Computed values

Cu2InGaO4 in P-3m1, +3.38% shear strain between [1-100] and [0001] by HSE06 hybrid DFT -> computed smallest valence-to-conduction band gap at the same k-point 3.012 eV
CsAgFCl in P4/mmm by GGA-PBEsol -> computed smallest valence-to-conduction band gap at the same k-point 0.816 eV